At the DFT-LDA level, the Hf2 Ru1 (1 1 0) surface in P4/mmm, no. 123 (9.1 Å thin film) shows a DOS near E_F (about ±0.2 eV) of 0.749 states/eV per atom.
At the OFR2 level, a neutral N vacancy (next to 4 Mo and 1 Ta) in Ta2MoN3 in Pmc21 (24-atom cell) shows a DOS near E_F (about ±0.4 eV) of 0.325 states/eV per atom.
At the DFT-LDA level, Al1 P1 S1 Si1 in P3m1, no. 156 shows a V/N of 20.5 Å3/atom.
According to mBJ, Cl substituting for O (2-fold site) in glaserite-type K₃YV₂O₈ (doped with 12.5% chlorine) has a M_tot per cell of 1 μB and a largest single-site spin moment (m_max) of 0.923 μB.